DFT results

compound & case & method & remark & result \\
\hline
gaseous CH2ClI⁻ & doublet, in loosely held pieces, anion of: chloroiodomethane & ωB97X-D3(BJ) & - & Hirshfeld partial charge on carbon -0.12 e; Hirshfeld atomic charge of each H 0.04 e; Hirshfeld partial charge on chlorine -0.08 e; Hirshfeld partial charge on iodine -0.88 e; C Hirshfeld spin population 0.73; Hirshfeld spin population ρ_spin of each H 0.05 \\
bare C54 TiSi2(001) surface & reaction Ru(EtCp)(NC4H4) → C11H12NRu* + H* (by C-H scission; Ru(EtCp)(NC4H4) = (ethylcyclopentadienyl)(pyrrolyl)ruthenium), 1.57 nm² supercell & r2SCAN+rVV10 & this method missed its lab check on barriers; the slab has a lower form & TS energy relative to separated reactants -3.39 eV \\